1. Q³ α-cristobalite SiO$_2$(101) surface (4.9 SiOH nm⁻²), gain peak (mostly the O-H stretch of hydrogen-bonded OH bonded to Si) in the infrared difference spectrum (after less before, reacting groups only, field normal to the surface, 20 cm-1 line width) of the step O-HfCl3* + N2H4 → O-HfCl2(NHNH2)* + HCl (earlier: HfCl4 binds at O-H and loses Cl as HCl), in-plane cell area of 1.6 nm²: r2SCAN+rVV10 (remark: not checked against measurements; the product may have lower forms) infrared intensity gained (per cell, as that of one line of the same height) 230 km/mol
2. Si(001)-2×1 with all other surface sites capped by H, gain peak (mostly the scissor of NH2 bonded to Ge) in the infrared difference spectrum (after less before, reacting groups only, field normal to the surface, 20 cm-1 line width) of the step NH3(g) → NH2* + H* (at the two atoms of one dimer (bare Ge and bare Ge)), in-plane cell area of 2.4 nm²: r2SCAN+rVV10 (remark: not checked against measurements; this method's intensities are noisy on Si and Ge, and weak ones by twofold or more; the product may have lower forms) infrared intensity gained (per cell, as that of one line of the same height) 3.7 km/mol
3. Si0.5Ge0.5(100)-(2×1), with one H on each dimer atom, gain peak (mostly the antisymmetric C-H stretch of CH3 bonded to N; the lower in wavenumber of 2 such) in the infrared difference spectrum (after less before, reacting groups only, field normal to the surface, 20 cm-1 line width) of the step Si-H* + Hf(NMe2)4 → Si-Hf(NMe2)3* + HNMe2, 1.2 nm² cell: r2SCAN+rVV10 (remark: not checked against measurements; this method's intensities are noisy on Si and Ge, and weak ones by twofold or more; one random arrangement of the alloy; the product may have lower forms) infrared intensity gained (per cell, as that of one line of the same height) 100 km/mol
4. H-covered Ge(001)-2×1, with its top layer of Si, gain peak (mostly the antisymmetric stretch of H bonded to two Si) in the infrared difference spectrum (after less before, reacting groups only, field normal to the surface, 20 cm-1 line width) of the step H* + H* → H2(g) (with both atoms from the first of two neighbouring top atoms that aren't dimerised (SiH-H and SiH-H); each site atom also has an outer H), in-plane cell area of 2.6 nm²: r2SCAN+rVV10 (remark: not checked against measurements; this method's intensities are noisy on Si and Ge, and weak ones by twofold or more; the product may have lower forms) infrared intensity gained (per cell, as that of one line of the same height) 1.9 km/mol
5. hydroxylated monoclinic HfO2(-111), with 2.3 terminal OH and 2.3 bridging OH per nm², gain peak (mostly the symmetric C-H stretch of CH3 bonded to C) in the infrared difference spectrum (after less before, reacting groups only, field normal to the surface, 20 cm-1 line width) of the step OH* + EtSH → SEt* + H2O, 1.3 nm² cell: r2SCAN+rVV10 (remark: not checked against measurements; the product may have lower forms) infrared intensity gained (per cell, as that of one line of the same height) 1.7 km/mol
6. β-Si$_3$N$_4$(0001) functionalized with NH$_2$ at 6.0/nm² and NH at 6.0/nm², gain peak (mostly the symmetric C-H stretch of CH3 bonded to Si) in the infrared difference spectrum (after less before, reacting groups only, field normal to the surface, 20 cm-1 line width) of the step N-H* + SiMe2(NMe2)2 → N-SiMe2(NMe2)* + HNMe2, in-plane cell area of 1.5 nm²: r2SCAN+rVV10 (remark: not checked against measurements; the product may have lower forms) infrared intensity gained (per cell, as that of one line of the same height) 8.5 km/mol
7. OH-terminated 4H-SiC(0001) (one OH per surface Si atom), gain peak (mostly the antisymmetric deformation of CH3 bonded to Si; the higher in wavenumber of 2 such) in the infrared difference spectrum (after less before, reacting groups only, field normal to the surface, 20 cm-1 line width) of the step O-H* + SiMe3(NMe2) → O-SiMe3* + HNMe2, in-plane cell area of 1.0 nm²: r2SCAN+rVV10 (remark: not checked against measurements; an idealized termination; the product may have lower forms) infrared intensity gained (per cell, as that of one line of the same height) 4.1 km/mol
8. hydroxylated MgO(111), with 13.1 bridging OH per nm², gain peak (mostly the umbrella of CH3 bonded to Si) in the infrared difference spectrum (after less before, reacting groups only, field normal to the surface, 20 cm-1 line width) of the step O-H* + SiMe3(NMe2) → O-SiMe3* + HNMe2, in-plane cell area of 0.9 nm²: r2SCAN+rVV10 (remark: not checked against measurements; the product may have lower forms) infrared intensity gained (per cell, as that of one line of the same height) 29 km/mol